Calculated properties

compound	space group	method	remark	result
La2Pt4AgP3	P-4m2	r²SCAN	-	mass density 11.2 g/cc
K2NaScO3	Cmme	r²SCAN	-	splitting of the top two valence bands 0.00 eV
NaMgAsO4	Pnma	r²SCAN	-	hull distance 0.0 meV per atom; cohesive energy per atom 4.56 eV per atom; mass density 3.70 g/cc
TlPuSe2	P63/mmc	HSE06	-	calculated band-gap energy 1.72 eV
TbPtAl	Pnma	r²SCAN	-	average volume per atom 19.6 Å^3/atom
SnNb4Se8	C2/m	HSE06	-	calculated band-gap energy 0.00 eV
LaCeO2Te	I4mm	r²SCAN	-	principal EFG component V_zz at the La site 8.58 ×10²¹ V/m²; asymmetry parameter of the electric field gradient at La 0.06; La NQCC (absolute value) 42.7 MHz; La NQR frequency ν_NQR (highest line) 9.15 MHz; principal EFG component V_zz at the O site -0.54 ×10²¹ V/m²; asymmetry parameter of the electric field gradient at O 0.86
RaEuTa2O7	Immm	r²SCAN	-	n(Eu 5d) per atom summed over filled states 0.8; occupied Eu 5d band center relative to the Fermi level -5.90 eV; n(Eu 4f) per atom summed over filled states 6.8; occupied Eu 4f band center relative to the Fermi level -0.24 eV; n(Ta 5d) per atom summed over filled states 2.4; occupied Ta 5d band center relative to the Fermi level -6.71 eV
TbAl2Si2	P-3m1	r²SCAN	-	DOS at E_F 0.31 per eV per atom
BaAg2Al2	I4/mmm	r²SCAN	-	modulus of rigidity (G) 19.9 GPa; modulus of elasticity 52.7 GPa; negative ratio of transverse to axial strain 0.32; mass density 5.65 g/cc; bulk modulus 49.2 GPa; universal elastic anisotropy index 2.4
Y2PdPtAl4	Amm2	r²SCAN	-	bulk modulus 99 GPa
LiTlPb2I6	R3	r2SCAN+rVV10	-	n(I 5p) per atom summed over filled states 5.3; normalized first moment of the occupied I 5p projected density of states about the VBM -1.61 eV
C10H28Cl4N4O4	P-1	r2SCAN+rVV10	-	density-of-states mass of conduction electrons 2.0 m_e; conduction-band effective DOS at 300 K 7.1e+19 cm^-3; energy separation to the next conduction band 0.10 eV; valence-band hole effective mass 9.4 m_e; m_dh* 11 m_e; N_v at 300 K 8.9e+20 cm^-3
TaRhAuZn	P4mm	r²SCAN	-	ω_p 5.33 eV; root-mean-square Fermi velocity 6.51 ×10⁵ m/s; ρ_0λ product 11.8 ×10⁻¹⁶ Ω m²; plasma frequency along the direction where it is lowest 4.67 eV; maximum plasma frequency 5.63 eV; resistivity–mean free path product along the best axis 9.89 ×10⁻¹⁶ Ω m²
YPt3Zn2	P6/mmm	r²SCAN	-	average Y Bader charge 1.89 e; average Pt Bader charge -0.90 e; average Zn Bader charge 0.40 e
PrC6N9	Cmcm	HSE06	4f levels left out	calculated band-gap energy 4.87 eV
Cs2Pu3Br8	C2/m	r2SCAN+rVV10	-	volume magnetization μ_0M 0.41 T; DOS spin polarization at E_F 100 %
Cs4Zn2PbSn	Amm2	HSE06	-	calculated minimum direct band gap 0.90 eV; calculated energy gap including spin-orbit interaction 0.91 eV; calculated smallest direct gap including spin–orbit coupling (SOC) 0.91 eV
Cs10O3I4	I4/mmm	r2SCAN+rVV10	-	average Bader volume per Cs atom 38.7 Å³; average Bader volume per O atom 19.6 Å³; average Bader volume per I atom 59.6 Å³
LaBiO2Se	P21/m	r²SCAN	-	stiffness coefficient c11 110 GPa; stiffness coefficient c12 49.2 GPa; stiffness coefficient c13 59.9 GPa; stiffness coefficient c22 127 GPa; stiffness coefficient c23 53.1 GPa; stiffness coefficient c33 149 GPa
Y3FeSi3	C2/m	r²SCAN	-	volume dependence of the magnetic moment, ∂ln m/∂ln V 0.91; bulk modulus 91.8 GPa
Rb2Na2OsO6	C2/m	r²SCAN	-	average Bader volume per Rb atom 24.3 Å³; average Bader volume per Na atom 8.4 Å³; average Bader volume per Os atom 8.9 Å³; average Bader volume per O atom 16.3 Å³
NiFe5(PO4)6	P1	r2SCAN+U	-	average Bader volume per Ni atom 8.0 Å³; average Bader volume per Fe atom 7.9 Å³; average Bader volume per P atom 2.8 Å³; average Bader volume per O atom 14.9 Å³
C9H5NO3	Pbcn	r2SCAN+rVV10	-	n(C 2p) per atom summed over filled states 2.4; normalized first moment of the occupied C 2p projected density of states about the VBM -5.82 eV; n(H 1s) per atom summed over filled states 0.6; normalized first moment of the occupied H 1s projected density of states about the VBM -6.62 eV; n(O 2p) per atom summed over filled states 4.6; normalized first moment of the occupied O 2p projected density of states about the VBM -4.12 eV